Computed values

At the DFT (r2SCAN) level, VCu<sub>8</sub> in No. 139 shows a density of 8.626 g/cm^3, a mean nearest-neighbour distance of 2.513 Å, a unit-cell parameter a of 7.625 Å, a length of lattice vector c of 3.704 Å and an average distance from the Cu site to its 12 nearest neighbors of 2.565 Å. At the DFT (r2SCAN) level, Sc<sub>8</sub>Au<sub>6</sub>InGa in No. 12 shows a density of 9.077 g/cm^3, a mean nearest-neighbour distance of 2.881 Å, a unit-cell parameter a of 15.98 Å, a b of 4.813 Å, a length of lattice vector c of 8.335 Å and an angle β between the conventional lattice vectors a and c of 99.95 deg. According to r²SCAN+rVV10, Pb<sub>4</sub>SiC<sub>3</sub> in No. 187 has a density of 8.092 g/cm^3, a mean nearest-neighbour distance of 2.384 Å, a unit-cell parameter a of 4.071 Å, a length of lattice vector c of 12.76 Å and an average distance from the Pb site to its 3 nearest neighbors of 2.384 Å. At the DFT (r2SCAN) level, A15 V3Pt in Pm-3n (-2% biaxial strain in the (001) plane) shows a density of 10.82 g/cm^3, a mean nearest-neighbour distance of 2.424 Å, a distance from platinum to the closest atom in its first coordination shell of 2.629 Å, a longest center-to-vertex distance in the Pt coordination polyhedron of 2.689 Å and an out-of-plane strain ε<sub>⊥</sub> for the (001) orientation of 1.330 %. According to DFT (r2SCAN), Ba<sub>4</sub>IrSe<sub>6</sub> in No. 167 has a density of 6.017 g/cm^3, a mean nearest-neighbour distance of 2.824 Å, a unit-cell parameter a of 12.28 Å, a length of lattice vector c of 15.41 Å and a mean distance between the Se site and its first-shell neighbors of 2.582 Å. According to DFT (PBEsol), SnBiSe<sub>2</sub> in No. 11 has a density of 7.557 g/cm^3, a mean nearest-neighbour distance of 2.919 Å, a unit-cell parameter a of 4.360 Å, a b of 4.161 Å, a length of lattice vector c of 11.88 Å and an angle β between the conventional lattice vectors a and c of 97.93 deg. According to r²SCAN+rVV10, ZrSnS<sub>4</sub> in No. 44 has a density of 3.957 g/cm^3, a mean nearest-neighbour distance of 2.411 Å, a unit-cell parameter a of 3.668 Å, a b of 5.320 Å, a length of lattice vector c of 14.55 Å and a mean distance between the S site and its first-shell neighbors of 2.555 Å. At the DFT (PBEsol) level, LiCuSnTe<sub>3</sub> in No. 11 shows a density of 6.075 g/cm^3, a mean nearest-neighbour distance of 2.768 Å, a unit-cell parameter a of 8.393 Å, a b of 4.360 Å, a length of lattice vector c of 8.607 Å and an angle β between the conventional lattice vectors a and c of 96.92 deg.